Computed values

- cubic GaP, Tc on Ga's site, charge -1, spin 1/2, about C3v symmetry, nucleus: P with 4 Ga at 2.35 to 2.36 Å, 5.88 Å from the atom with the most spin, mean of 3 alike: DD-PBE0 on HSE06 geometries (remark: the isotropic part lacks core polarization) isotropic ³¹P hyperfine coupling constant 56.1 MHz, ³¹P anisotropic hyperfine coupling constant b (A∥ = a + 2b) 2.22 MHz
- zinc-blende InP (F-43m), B–H defect pair (B_In–H_i), charge 0, spin 1/2, about C3v symmetry, nucleus: P with 1 H at 1.94 Å and 3 In at 2.54 Å, with the most spin: r²SCAN on HSE06 geometries (remark: this charge is never the stable one; the isotropic part lacks core polarization) isotropic ³¹P hyperfine coupling constant 510 MHz, ³¹P anisotropic hyperfine coupling constant b (A∥ = a + 2b) 186 MHz